Relaxed structures from a DFT study of C on Al's site next to Y on Al's site in Al2O3 (R-3c)

They can include metastable forms and reference structures, such as a clean host or a free molecule. Learned potentials proposed many of the starting structures, and made any amorphous part.

A periodic cell (Al74CO114Y, net moment 1 μB), relaxed in DD-r2SCAN (32.2% exact exchange):
190
Lattice="4.7188 10.8976 -4.2966 7.0782 -9.5354 -4.2966 -11.797 -1.3622 -4.2966" pbc="T T T"
O -0.719 -1.466 -11.826
O 1.637 0.11 -11.801
O -0.925 1.36 -11.797
Al -0.005 -0.003 -10.969
Al -0.009 -2.725 -10.5
Al -2.363 1.361 -10.493
Al 2.36 1.359 -10.481
O 0.905 -4.088 -9.664
O -1.641 -2.828 -9.661
O 3.051 -2.837 -9.68
O -3.987 -1.273 -9.663
O 0.711 -1.253 -9.675
O 5.459 -1.248 -9.682
O -1.451 -0.004 -9.668
O 3.278 -0.017 -9.695
O -3.999 1.243 -9.664
O 5.465 1.245 -9.706
O 0.72 1.259 -9.664
O -1.642 2.838 -9.686
O 3.08 2.844 -9.677
O -3.805 4.078 -9.672
O 0.916 4.099 -9.669
O -1.641 5.343 -9.677
O -1.628 -5.309 -9.627
O -3.807 -4.082 -9.647
Al 4.713 2.691 -8.86
Al -4.717 -5.454 -8.828
Al 0.01 -5.434 -8.802
Al -2.36 -1.358 -8.828
Al 2.352 -1.354 -8.841
Al 7.086 -1.368 -8.831
Al -4.732 2.716 -8.833
Al 0 2.739 -8.845
Al -2.35 6.797 -8.816
Al 2.36 -4.086 -8.355
Al -4.749 -0.014 -8.362
Al 0.003 0.008 -8.352
Al 4.724 -0.03 -8.372
Al 9.44 -0.007 -8.357
Al -2.385 4.08 -8.373
Al -4.722 -8.182 -8.31
Al -2.362 -4.074 -8.341
Al 2.37 4.079 -8.35
Al -4.709 8.174 -8.321
O 3.816 -1.426 -7.588
O 1.631 -0.132 -7.551
O 4.037 1.441 -7.624
O -0.771 1.479 -7.565
O -0.762 3.982 -7.569
O -0.911 -9.531 -7.507
O -3.084 -8.284 -7.499
O -5.438 -6.697 -7.517
O -0.718 -6.686 -7.494
O -3.274 -5.448 -7.517
O 1.448 -5.443 -7.506
O -5.441 -4.189 -7.514
O -0.727 -4.186 -7.5
O 3.995 -4.217 -7.512
O -3.093 -2.607 -7.511
O 1.62 -2.63 -7.517
O 6.354 -2.616 -7.509
O -0.922 -1.353 -7.515
O 8.531 -1.374 -7.523
O -5.715 -1.325 -7.504
O -3.107 -0.118 -7.521
O 6.369 -0.129 -7.526
O -5.481 1.458 -7.517
O 8.722 1.462 -7.516
O -3.301 2.716 -7.529
O 6.207 2.706 -7.534
O 1.454 2.756 -7.492
O -5.44 3.977 -7.512
O 4.018 3.996 -7.529
O 8.71 3.975 -7.52
O -7.806 5.571 -7.51
O -3.092 5.558 -7.527
O 1.645 5.553 -7.481
O -5.635 6.816 -7.516
O -0.914 6.815 -7.522
O -3.073 8.058 -7.509
O -7.941 2.761 -7.404
Al -7.074 -6.814 -6.687
Al -2.36 -6.804 -6.67
Al 2.362 -6.815 -6.683
Al -4.729 -2.712 -6.688
Al -0.012 -2.714 -6.678
Al 4.717 -2.734 -6.689
Al 9.424 -2.728 -6.673
Al 7.105 1.325 -6.681
Al -2.394 1.353 -6.695
Al -0.052 5.449 -6.691
Al -4.723 5.45 -6.679
Al 4.737 5.487 -6.693
Al -2.346 9.54 -6.684
Al 2.401 1.265 -6.563
Al -7.067 1.408 -6.607
Al -0.082 2.697 -6.279
Al 4.831 2.681 -6.295
Al 2.375 -9.542 -6.213
Al 4.709 -5.45 -6.206
Al -4.718 -5.438 -6.201
Al 0.005 -5.44 -6.187
Al -7.063 -1.403 -6.167
Al -2.361 -1.35 -6.204
Al 2.356 -1.424 -6.242
Al 7.07 -1.374 -6.199
Al -4.72 2.73 -6.202
Al -2.388 6.83 -6.196
Al 7.103 6.811 -6.206
Al 2.365 6.854 -6.219
Al -9.405 2.78 -6.136
O 3.117 -0.061 -5.5
O 0.862 1.427 -5.469
O 3.358 2.339 -5.516
O 3.088 -8.067 -5.376
O 0.917 -6.818 -5.369
O 5.62 -6.813 -5.352
O -1.635 -5.55 -5.362
O 3.081 -5.568 -5.368
O 7.81 -5.591 -5.36
O -8.698 -3.979 -5.362
O -3.984 -3.973 -5.36
O 0.729 -3.958 -5.366
O 5.453 -3.991 -5.37
O 3.284 -2.766 -5.383
O -6.152 -2.741 -5.362
O -1.443 -2.698 -5.366
O -4.006 -1.468 -5.381
O 5.441 -1.49 -5.366
O 0.732 -1.441 -5.354
O -6.381 0.109 -5.378
O -1.634 0.122 -5.372
O -3.828 1.349 -5.38
O 5.673 1.316 -5.375
O -1.696 2.604 -5.391
O -4.008 4.197 -5.368
O 0.425 4.21 -5.413
O 5.442 4.199 -5.375
O 3.386 5.615 -5.403
O 0.733 6.689 -5.356
O 5.504 6.735 -5.362
O 3.103 8.321 -5.387
O 0.924 9.529 -5.376
O -8.679 -1.499 -5.309
O -8.518 1.403 -5.299
O -6.334 2.617 -5.326
O -1.524 5.502 -5.347
Y 2.359 3.86 -4.773
Al 4.612 -0.005 -4.617
Al 0.065 0.114 -4.601
Al 4.704 -8.171 -4.515
Al -2.337 -4.077 -4.533
Al 2.365 -4.089 -4.535
Al -9.436 -0.001 -4.499
Al -4.728 -0.001 -4.539
Al -2.37 4.086 -4.543
Al 4.734 8.179 -4.537
Al 2.36 -6.81 -4.067
Al -4.707 -2.728 -4.061
Al 0.022 -2.678 -4.067
Al 4.723 -2.719 -4.067
Al -2.356 1.36 -4.073
Al -7.079 1.375 -4.014
Al -0.038 5.453 -4.041
Al 4.734 5.474 -4.047
O -0.895 -4.044 -3.251
O 1.649 -5.325 -3.228
O 3.813 -4.083 -3.22
O -3.067 -2.817 -3.225
O 1.657 -2.8 -3.225
O -5.434 -1.253 -3.242
O -0.639 -1.188 -3.208
O 3.994 -1.239 -3.209
O -3.26 -0.002 -3.23
O -5.434 1.247 -3.224
O -0.698 1.256 -3.215
O -3.083 2.823 -3.222
O -0.907 4.056 -3.205
O 1.634 0.182 -3.148
O 3.724 1.29 -3.128
O 1.718 2.509 -3.057
O 1.57 5.301 -3.123
C 2.365 1.317 -2.886
Al -2.336 -1.342 -2.394
Al 2.403 -1.393 -2.337
Al -0.048 2.699 -2.31
Al -0.036 0.002 -1.861
O 0.936 -1.342 -1.083
O -1.652 -0.097 -1.068
O 0.681 1.444 -1.001

A periodic cell (Al74CO114Y, charge -1), relaxed in DD-r2SCAN (32.2% exact exchange):
190
Lattice="4.7188 10.8976 -4.2966 7.0782 -9.5354 -4.2966 -11.797 -1.3622 -4.2966" pbc="T T T"
O -0.725 -1.471 -11.822
O 1.624 0.102 -11.83
O -0.948 1.365 -11.78
Al 0.002 0 -10.983
Al 2.36 1.359 -10.588
Al -0.01 -2.727 -10.499
Al -2.364 1.358 -10.491
O 0.904 -4.089 -9.661
O -1.642 -2.824 -9.659
O 3.051 -2.839 -9.675
O -3.987 -1.272 -9.659
O 0.711 -1.256 -9.676
O 5.46 -1.25 -9.679
O -1.452 -0.006 -9.665
O 3.274 -0.013 -9.717
O -3.998 1.24 -9.66
O 5.466 1.243 -9.71
O 0.724 1.255 -9.686
O -1.642 2.837 -9.682
O 3.077 2.839 -9.699
O -3.805 4.069 -9.672
O 0.915 4.101 -9.67
O -1.641 5.34 -9.674
O -1.631 -5.297 -9.624
O -3.813 -4.074 -9.641
Al 2.354 -1.343 -8.851
Al 0.011 2.731 -8.856
Al 4.701 2.688 -8.875
Al -4.723 -5.45 -8.821
Al 0.013 -5.44 -8.803
Al -2.359 -1.357 -8.823
Al 7.083 -1.366 -8.827
Al -4.733 2.713 -8.829
Al -2.356 6.795 -8.817
Al 2.358 -4.08 -8.355
Al -4.75 -0.017 -8.358
Al 0.005 0.009 -8.365
Al 4.723 -0.028 -8.387
Al 9.437 -0.007 -8.356
Al -2.38 4.076 -8.373
Al 2.371 4.076 -8.36
Al -4.719 -8.183 -8.289
Al -2.361 -4.072 -8.338
Al -4.706 8.166 -8.303
O 3.812 -1.42 -7.593
O 1.629 -0.128 -7.555
O 4.037 1.437 -7.638
O -0.763 1.478 -7.567
O -0.757 3.98 -7.57
O -0.902 -9.544 -7.534
O -3.084 -8.268 -7.516
O -5.445 -6.694 -7.507
O -0.704 -6.67 -7.479
O -3.274 -5.441 -7.512
O 1.453 -5.434 -7.501
O -5.443 -4.188 -7.513
O -0.726 -4.179 -7.498
O 3.993 -4.21 -7.51
O -3.088 -2.605 -7.507
O 1.618 -2.625 -7.515
O 6.351 -2.613 -7.506
O -0.918 -1.35 -7.513
O 8.526 -1.371 -7.519
O -5.701 -1.331 -7.498
O -3.102 -0.117 -7.516
O 6.365 -0.127 -7.525
O -5.473 1.458 -7.512
O 8.716 1.459 -7.514
O -3.296 2.713 -7.526
O 6.211 2.701 -7.537
O 1.455 2.751 -7.507
O -5.44 3.975 -7.517
O 4.025 3.99 -7.548
O 8.699 3.975 -7.515
O -3.088 5.545 -7.52
O -7.811 5.567 -7.51
O 1.643 5.553 -7.491
O -5.638 6.805 -7.509
O -0.91 6.81 -7.522
O -3.067 8.031 -7.49
O -7.933 2.766 -7.4
Al -7.08 -6.814 -6.686
Al -2.36 -6.811 -6.681
Al 2.362 -6.812 -6.683
Al -4.723 -2.713 -6.684
Al -0.012 -2.711 -6.673
Al 4.713 -2.723 -6.686
Al 9.42 -2.725 -6.669
Al 7.104 1.323 -6.678
Al -2.383 1.352 -6.691
Al -4.722 5.443 -6.678
Al -0.046 5.449 -6.693
Al 4.725 5.472 -6.69
Al -2.354 9.541 -6.698
Al 2.406 1.27 -6.579
Al -7.066 1.406 -6.597
Al -0.077 2.706 -6.287
Al 4.841 2.684 -6.306
Al 2.375 -9.542 -6.213
Al -4.718 -5.439 -6.199
Al 0.003 -5.438 -6.186
Al 4.701 -5.439 -6.204
Al -7.053 -1.399 -6.174
Al 2.351 -1.419 -6.244
Al 7.06 -1.37 -6.192
Al -2.351 -1.343 -6.196
Al -4.712 2.729 -6.2
Al -2.386 6.826 -6.193
Al 2.365 6.832 -6.209
Al 7.091 6.797 -6.204
Al -9.42 2.783 -6.127
O 3.105 -0.054 -5.505
O 0.878 1.456 -5.461
O 3.371 2.342 -5.542
O 3.087 -8.067 -5.375
O 0.919 -6.818 -5.369
O 3.073 -5.563 -5.368
O -1.635 -5.548 -5.361
O -8.705 -4.025 -5.357
O -3.979 -3.975 -5.361
O 0.726 -3.955 -5.362
O 5.448 -3.979 -5.368
O 3.277 -2.763 -5.386
O -6.139 -2.748 -5.364
O -1.441 -2.698 -5.36
O -3.996 -1.467 -5.376
O 5.429 -1.476 -5.363
O -6.368 0.111 -5.365
O -1.615 0.127 -5.369
O -3.817 1.347 -5.377
O 5.671 1.318 -5.369
O -1.689 2.61 -5.395
O -4.003 4.199 -5.368
O 0.44 4.22 -5.422
O 5.449 4.193 -5.382
O 3.363 5.566 -5.401
O 0.729 6.692 -5.354
O 5.484 6.721 -5.361
O 3.096 8.306 -5.38
O 0.919 9.526 -5.375
O 5.585 -6.789 -5.347
O 7.794 -5.576 -5.34
O -8.606 -1.625 -5.26
O 0.735 -1.432 -5.344
O -8.464 1.501 -5.254
O -6.304 2.629 -5.32
O -1.521 5.5 -5.344
Al -9.431 -0.022 -4.792
Y 2.336 3.778 -4.704
Al 4.576 0.024 -4.589
Al 0.108 0.139 -4.568
Al 4.706 -8.168 -4.516
Al -2.338 -4.08 -4.527
Al 2.362 -4.085 -4.53
Al -4.726 0 -4.535
Al -2.368 4.087 -4.539
Al 4.73 8.173 -4.532
Al 2.356 -6.812 -4.068
Al -4.707 -2.732 -4.061
Al 0.018 -2.674 -4.059
Al 4.72 -2.711 -4.068
Al -2.35 1.357 -4.073
Al 4.72 5.462 -4.051
Al -7.084 1.375 -4
Al -0.033 5.457 -4.042
O 1.642 -5.329 -3.227
O 3.809 -4.086 -3.226
O -0.897 -4.05 -3.244
O -3.069 -2.823 -3.221
O 1.653 -2.807 -3.22
O -5.43 -1.259 -3.24
O -0.653 -1.198 -3.199
O 3.991 -1.247 -3.215
O -3.26 -0.004 -3.228
O -5.43 1.248 -3.218
O -0.709 1.263 -3.217
O -3.086 2.827 -3.228
O -0.91 4.063 -3.205
O 1.6 0.175 -3.074
O 3.747 1.283 -3.068
O 1.566 5.313 -3.116
O 1.702 2.539 -2.971
C 2.354 1.32 -2.561
Al -2.34 -1.35 -2.389
Al 2.405 -1.399 -2.324
Al -0.063 2.701 -2.289
Al -0.035 -0.009 -1.864
O 0.931 -1.358 -1.067
O -1.663 -0.107 -1.066
O 0.556 1.447 -0.955

A periodic cell (Al74CO114Y, charge +1), relaxed in r2SCAN:
190
Lattice="4.7594 10.9914 -4.332 7.1392 -9.6175 -4.332 -11.8986 -1.3739 -4.332" pbc="T T T"
O -0.719 -1.471 -11.934
O 1.654 0.114 -11.9
O -0.928 1.37 -11.902
Al -0.005 -0.001 -11.059
Al -0.005 -2.742 -10.585
Al -2.387 1.371 -10.574
Al 2.381 1.371 -10.545
O 3.083 -2.858 -9.759
O 0.721 -1.26 -9.754
O 5.507 -1.258 -9.762
O -1.463 -0.002 -9.751
O 3.308 -0.015 -9.77
O 5.508 1.257 -9.781
O -1.656 2.859 -9.766
O -1.651 5.383 -9.757
O -1.626 -5.337 -9.701
O -3.83 -4.124 -9.733
O 0.918 -4.115 -9.742
O -1.653 -2.845 -9.744
O -4.026 -1.285 -9.745
O -4.042 1.253 -9.743
O 0.726 1.27 -9.739
O 3.106 2.869 -9.749
O -3.835 4.111 -9.749
O 0.925 4.131 -9.745
Al -4.749 -5.507 -8.909
Al 0.02 -5.468 -8.866
Al -2.382 -1.365 -8.911
Al 2.375 -1.366 -8.912
Al 7.146 -1.383 -8.911
Al -4.775 2.741 -8.91
Al 4.754 2.715 -8.926
Al -0.004 2.761 -8.915
Al -2.363 6.844 -8.881
Al -4.761 -8.257 -8.376
Al -2.379 -4.106 -8.407
Al 2.384 -4.118 -8.42
Al -4.793 -0.011 -8.429
Al 0.005 0.007 -8.417
Al 4.766 -0.027 -8.434
Al 9.519 -0.004 -8.424
Al -2.404 4.112 -8.438
Al 2.386 4.113 -8.412
Al -4.741 8.252 -8.385
O 4.068 1.456 -7.671
O -0.919 -9.609 -7.568
O -3.111 -8.356 -7.561
O -5.478 -6.76 -7.586
O -0.727 -6.743 -7.558
O -3.299 -5.501 -7.587
O 1.46 -5.487 -7.565
O 4.033 -4.256 -7.574
O -5.483 -4.232 -7.578
O -0.732 -4.22 -7.558
O -3.122 -2.631 -7.577
O 1.639 -2.65 -7.575
O 6.416 -2.644 -7.576
O -0.931 -1.363 -7.577
O 3.854 -1.437 -7.645
O 8.608 -1.385 -7.59
O -5.774 -1.34 -7.572
O -3.141 -0.121 -7.588
O 1.651 -0.134 -7.607
O 6.424 -0.133 -7.586
O -5.537 1.475 -7.58
O -0.782 1.488 -7.625
O 8.794 1.476 -7.577
O -3.334 2.739 -7.591
O 6.25 2.733 -7.587
O -5.483 4.016 -7.568
O -0.767 4.01 -7.624
O 4.042 4.034 -7.572
O 8.784 4.007 -7.581
O -7.866 5.628 -7.572
O -3.116 5.607 -7.588
O -5.679 6.886 -7.585
O -0.918 6.871 -7.579
O -3.096 8.133 -7.576
O 1.467 2.774 -7.54
O 1.663 5.596 -7.53
Al 4.764 -2.765 -6.754
Al -2.423 1.363 -6.76
Al 4.784 5.545 -6.755
Al -7.129 -6.878 -6.742
Al -2.379 -6.861 -6.722
Al 2.377 -6.874 -6.736
Al -4.763 -2.748 -6.747
Al -0.011 -2.735 -6.737
Al 9.515 -2.739 -6.733
Al 7.163 1.337 -6.74
Al -4.76 5.506 -6.735
Al -0.051 5.489 -6.742
Al -2.366 9.622 -6.736
Al 2.417 1.276 -6.614
Al -7.117 1.463 -6.648
Al 2.389 -9.623 -6.261
Al -4.755 -5.49 -6.25
Al 4.742 -5.499 -6.254
Al -2.395 -1.372 -6.266
Al 2.385 -1.434 -6.288
Al 7.148 -1.393 -6.261
Al -0.082 2.707 -6.321
Al 4.855 2.702 -6.332
Al 2.386 6.932 -6.277
Al 7.173 6.865 -6.253
Al 0.005 -5.483 -6.23
Al -7.1 -1.444 -6.198
Al -9.465 2.845 -6.17
Al -4.755 2.764 -6.25
Al -2.403 6.889 -6.241
O 3.163 -0.06 -5.533
O 0.852 1.401 -5.513
O 3.36 2.366 -5.532
O 3.106 -8.136 -5.418
O 0.92 -6.874 -5.407
O 5.67 -6.878 -5.395
O 7.891 -5.657 -5.434
O -1.649 -5.599 -5.405
O 3.106 -5.617 -5.409
O -8.763 -4.006 -5.405
O -4.013 -4.012 -5.406
O 0.738 -3.987 -5.408
O 5.506 -4.037 -5.415
O -6.199 -2.781 -5.402
O 3.322 -2.79 -5.425
O -1.454 -2.716 -5.413
O -8.756 -1.481 -5.38
O -4.051 -1.484 -5.432
O 5.51 -1.532 -5.421
O 0.742 -1.447 -5.391
O -6.454 0.112 -5.445
O -1.684 0.117 -5.427
O 5.71 1.323 -5.412
O -8.61 1.408 -5.367
O -3.873 1.363 -5.425
O -6.392 2.647 -5.366
O -1.715 2.618 -5.432
O -4.04 4.237 -5.41
O 0.428 4.227 -5.441
O 5.479 4.241 -5.413
O -1.53 5.545 -5.391
O 3.437 5.71 -5.448
O 0.748 6.738 -5.398
O 5.565 6.807 -5.405
O 3.134 8.408 -5.44
O 0.927 9.61 -5.425
Y 2.407 3.976 -4.864
Al 4.707 -0.066 -4.698
Al -0.013 0.091 -4.685
Al -2.352 -4.111 -4.578
Al 2.388 -4.124 -4.576
Al -4.777 -0.003 -4.583
Al -2.39 4.121 -4.585
Al 4.78 8.262 -4.582
Al 4.732 -8.238 -4.546
Al -9.514 0.005 -4.5
Al 2.375 -6.868 -4.094
Al -4.747 -2.755 -4.091
Al 4.772 -2.766 -4.1
Al 0.029 -2.701 -4.099
Al -2.399 1.379 -4.107
Al -0.036 5.493 -4.068
Al 4.792 5.541 -4.077
Al -7.144 1.392 -4.038
O 1.665 -5.366 -3.254
O -0.901 -4.071 -3.283
O -3.093 -2.839 -3.255
O 1.682 -2.816 -3.254
O -5.487 -1.262 -3.276
O -3.295 0 -3.26
O -5.487 1.257 -3.254
O 3.849 -4.122 -3.243
O -0.639 -1.185 -3.243
O 4.044 -1.247 -3.24
O 1.735 0.225 -3.196
O -0.702 1.256 -3.248
C 2.397 1.336 -3.189
O 3.691 1.336 -3.159
O -3.113 2.847 -3.244
O -0.916 4.083 -3.231
O 1.756 2.455 -3.142
O 3.88 4.168 -3.137
O 1.595 5.341 -3.149
Al -2.369 -1.351 -2.418
Al 2.456 -1.426 -2.349
Al -0.081 2.714 -2.328
Al -0.074 0.003 -1.858
O 0.955 -1.333 -1.12
O -1.684 -0.09 -1.075
O 0.714 1.452 -1.046

A periodic cell (Al74CO114Y, net moment 1 μB), relaxed in r2SCAN:
190
Lattice="4.7594 10.9914 -4.332 7.1392 -9.6175 -4.332 -11.8986 -1.3739 -4.332" pbc="T T T"
O -0.725 -1.479 -11.924
O 1.651 0.111 -11.899
O -0.934 1.372 -11.894
Al -0.005 -0.003 -11.061
Al -0.009 -2.748 -10.584
Al -2.384 1.372 -10.576
Al 2.38 1.37 -10.567
O 3.078 -2.862 -9.759
O 0.718 -1.264 -9.754
O 5.506 -1.259 -9.761
O 3.307 -0.016 -9.776
O 5.512 1.256 -9.786
O -1.657 2.863 -9.766
O 3.106 2.868 -9.758
O -3.837 4.113 -9.751
O -1.655 5.389 -9.757
O -1.642 -5.353 -9.705
O -3.84 -4.117 -9.726
O 0.913 -4.123 -9.743
O -1.655 -2.852 -9.74
O -4.022 -1.284 -9.742
O -1.463 -0.004 -9.748
O -4.035 1.254 -9.743
O 0.726 1.269 -9.745
O 0.923 4.134 -9.749
Al -4.757 -5.501 -8.903
Al 0.011 -5.481 -8.876
Al -2.38 -1.37 -8.903
Al 2.373 -1.365 -8.916
Al 7.147 -1.38 -8.906
Al -4.773 2.74 -8.908
Al 4.753 2.714 -8.935
Al 0 2.762 -8.92
Al -2.37 6.855 -8.89
Al -4.762 -8.253 -8.376
Al -2.383 -4.109 -8.407
Al 2.38 -4.121 -8.422
Al -4.791 -0.014 -8.429
Al 0.003 0.008 -8.419
Al 4.765 -0.03 -8.439
Al 9.521 -0.007 -8.423
Al -2.405 4.115 -8.44
Al 2.39 4.114 -8.416
Al -4.748 8.244 -8.386
O 3.849 -1.438 -7.651
O 4.072 1.454 -7.687
O -0.919 -9.614 -7.57
O -3.11 -8.355 -7.562
O -5.485 -6.755 -7.579
O -0.724 -6.743 -7.555
O -3.302 -5.495 -7.579
O 1.46 -5.489 -7.567
O 4.03 -4.254 -7.574
O -5.488 -4.226 -7.576
O -0.733 -4.222 -7.562
O 1.635 -2.652 -7.578
O -3.12 -2.629 -7.573
O 6.41 -2.639 -7.571
O -0.93 -1.364 -7.577
O 8.604 -1.385 -7.585
O -5.764 -1.337 -7.565
O -3.134 -0.119 -7.583
O 1.646 -0.133 -7.613
O 6.423 -0.131 -7.587
O -5.528 1.471 -7.578
O -0.779 1.492 -7.628
O 8.796 1.475 -7.578
O -3.33 2.739 -7.591
O 6.26 2.73 -7.595
O 1.466 2.778 -7.555
O -5.487 4.011 -7.574
O -0.768 4.015 -7.63
O 4.053 4.031 -7.593
O 8.784 4.009 -7.582
O -7.873 5.618 -7.572
O -3.119 5.605 -7.589
O -5.684 6.875 -7.578
O -0.921 6.873 -7.583
O -3.099 8.126 -7.57
O -8.011 2.785 -7.465
O 1.659 5.601 -7.543
Al -2.414 1.365 -6.753
Al 4.777 5.534 -6.751
Al -7.135 -6.873 -6.744
Al -2.38 -6.863 -6.726
Al 2.382 -6.874 -6.739
Al 4.757 -2.758 -6.747
Al 9.505 -2.75 -6.73
Al -4.769 -2.736 -6.745
Al -0.012 -2.737 -6.735
Al 7.166 1.337 -6.738
Al -7.128 1.423 -6.662
Al -4.764 5.497 -6.736
Al -0.051 5.495 -6.747
Al -2.367 9.622 -6.74
Al 2.421 1.277 -6.618
Al 2.395 -9.624 -6.262
Al -4.758 -5.485 -6.25
Al 4.75 -5.497 -6.256
Al -2.381 -1.362 -6.253
Al 2.377 -1.435 -6.291
Al -0.081 2.72 -6.328
Al 4.871 2.706 -6.344
Al -4.76 2.754 -6.251
Al 2.385 6.912 -6.268
Al 7.164 6.869 -6.254
Al 0.005 -5.487 -6.235
Al -7.122 -1.416 -6.216
Al 7.131 -1.386 -6.248
Al -9.485 2.807 -6.184
Al -2.408 6.888 -6.244
O 3.383 2.363 -5.563
O 3.143 -0.059 -5.547
O 0.869 1.437 -5.517
O 0.433 4.246 -5.458
O 3.114 -8.137 -5.42
O 0.925 -6.876 -5.413
O 5.668 -6.871 -5.396
O -1.65 -5.598 -5.407
O 3.108 -5.616 -5.412
O 7.878 -5.64 -5.405
O -8.772 -4.014 -5.406
O -4.018 -4.008 -5.404
O 0.735 -3.992 -5.41
O 5.5 -4.026 -5.414
O -6.205 -2.765 -5.406
O 3.313 -2.79 -5.428
O -1.455 -2.721 -5.41
O -8.751 -1.515 -5.351
O -4.04 -1.481 -5.425
O 0.739 -1.453 -5.396
O 5.488 -1.503 -5.41
O -6.436 0.111 -5.422
O -1.649 0.123 -5.417
O 5.719 1.329 -5.417
O -3.861 1.361 -5.424
O -6.388 2.641 -5.369
O -1.709 2.626 -5.436
O -4.042 4.233 -5.412
O 5.489 4.236 -5.42
O -1.535 5.548 -5.392
O 3.415 5.661 -5.448
O 0.74 6.746 -5.4
O 5.55 6.793 -5.406
O 3.129 8.392 -5.431
O 0.931 9.611 -5.42
O -8.59 1.418 -5.341
Y 2.381 3.894 -4.812
Al 4.65 -0.007 -4.659
Al 4.744 -8.241 -4.554
Al -2.357 -4.112 -4.572
Al 2.386 -4.124 -4.575
Al -4.769 -0.001 -4.578
Al 0.064 0.116 -4.642
Al -2.39 4.121 -4.583
Al 4.775 8.25 -4.576
Al -9.517 -0.001 -4.543
Al 2.38 -6.869 -4.098
Al -4.748 -2.752 -4.092
Al 0.022 -2.7 -4.097
Al 4.764 -2.743 -4.099
Al -2.377 1.372 -4.105
Al -0.035 5.499 -4.072
Al 4.774 5.52 -4.078
Al -7.141 1.387 -4.044
O 1.663 -5.37 -3.255
O -0.903 -4.079 -3.278
O -3.093 -2.841 -3.251
O 1.672 -2.824 -3.251
O -5.481 -1.264 -3.27
O -3.289 -0.002 -3.257
O -5.481 1.258 -3.25
O 3.845 -4.118 -3.247
O 4.029 -1.25 -3.237
O -0.645 -1.198 -3.234
O 1.649 0.182 -3.176
O -0.704 1.266 -3.242
O 3.758 1.303 -3.157
O -3.109 2.848 -3.249
O -0.914 4.091 -3.232
O 1.731 2.531 -3.086
O 1.586 5.348 -3.147
C 2.385 1.329 -2.903
Al -2.357 -1.354 -2.415
Al 2.426 -1.406 -2.357
Al -0.05 2.721 -2.331
Al -0.038 0.001 -1.874
O 0.944 -1.354 -1.092
O -1.668 -0.098 -1.076
O 0.683 1.456 -1.008
